Formula & Case & Method & Remark & ΔE$_B$(N 1s) relative to N bound to 3 H in NH$_3$(g) [eV] \\
\hline
(101) surface of α-cristobalite SiO$_2$ with a single-silanol density of 4.9 nm⁻² & N atom (in C4H14HfN3; bonded to 2 H and Hf; accepting an H bond from O) of the adsorbed product of the step O-Hf(C5H5)(NMe2)2* + NH3 → O-Hf(NH2)(NMe2)2* + CpH (earlier: HfCp(NMe2)3 binds at O-H and loses NMe2 as HNMe2), 0.61 nm⁻² coverage & PBEsol ΔSCF on r2SCAN+rVV10 geometries & not checked against measurements; the product may have lower forms & -2.06 \\